{"compound": "ZrO₂(1̄11) (monoclinic, clean surface)", "system": "band of the Mo-O stretch of O bonded to Mo and Zr (the higher in wavenumber of 2 such; one mode per cell) at the reacting site after the step MoO2Cl2 → MoO2Cl* + Cl*, 1.3 nm² cell", "method": "r2SCAN+rVV10", "remark": "such values missed their lab check in r2SCAN+rVV10; the product may have lower forms", "harmonic wavenumber [cm-1]": 926}